According to HSE06, a vacancy of In in bixbyite In2O3 [Ia-3] (on the In site with 6 O neighbours at a mean 2.19 Å, net spin 0 μB at charge -1 and 1 μB at charge -2, in a metastable form at charge -1) (remark: one charge is never the lowest (negative U); a lower electronic state was found) has a mass-weighted atomic displacement between the relaxed -1 and -2 charge states of 2.25 amu^½ Å and a largest shift in atomic position between the relaxed -1 and -2 charge states of 0.08 angstrom.

According to r2SCAN-D4//ωB97X-D3(BJ), the splitting of a free WBr$_{2}$ molecule into neutral WBr and Br fragments (remark: not checked against measurements) has a bond dissociation energy D_0 of 3.95 eV.

According to a collision-limit estimate on CCSD(T)//PBE0-D3(BJ), the gas-phase reaction AlH3(py) → AlH3 + pyridine (py: pyridine) (remark: not checked against measurements) has an upper limit of log10 k∞ (k∞ in s⁻¹) at 200 °C of 2.7, an upper limit of log10 k∞ (k∞ in s⁻¹) at 300 °C of 5.1 and an upper limit of log10 k∞ (k∞ in s⁻¹) at 400 °C of 6.8.

At the DD-r2SCAN level, Sc on C's site in C [Fd-3m] (in its lowest form at each charge) (remark: the spin is unsure) shows a lowest principal value of the elastic dipole tensor for q = +1, E$_{F}$ = E$_{VBM}$ (positive = expansive) of 26.4 eV, an elastic dipole tensor, middle principal component, q = +1, E$_{F}$ at VBM, positive if the defect expands the lattice of 35.6 eV and an elastic dipole tensor, max. principal value (q = +1, E$_{F}$ at VBM, > 0 for expansion) of 51.7 eV.